Simulation summary

## bare Cu(111), ordered monolayer of the carboxylic acid C3H6O2 (R-COOH → RCOO* + ½ H2, R = ethyl), 4.55 molecules per nm², 1 per cell
r²SCAN+rVV10 on rev-vdW-DF2 geometries results
remark: this kind of calculation missed its lab check; such changes were mostly too negative
change in work function on coating: -1.12 eV